First-principles data

DFT-r2SCAN gives the (100) surface of BeZn4S5 (I-4m2) (7.4 Å film) an electron affinity of 3.01 eV. DFT-r2SCAN predicts that a (0 0 1)-oriented surface of tetragonal LaVO4 (lanthanum vanadate) (I41/a, tetragonal) (film thickness 11.9 Å) has an electron affinity of 3.72 eV. DFT-PBEsol predicts that a (0 1 0)-oriented surface of orthorhombic CsRbPdSe2 (Imm2, orthorhombic) (film thickness 11.4 Å) has an electron affinity of 3.65 eV. DFT-HSE06 gives a (001) film of Ba2CuP2O8 (about 13 Å thick) (remark: not the ground state) an electron affinity of 3.04 eV.